Calculated properties

When a Ta-for-Si substitution (Ta_Si) in silicon carbodiimide nitride [Aea2] is calculated with DD-RSH-CAM (remark: a charge may not be stable; a further charge may be stable; the carriers may be the host's own; this method missed its lab check), the lowest stable defect charge state is -4 e.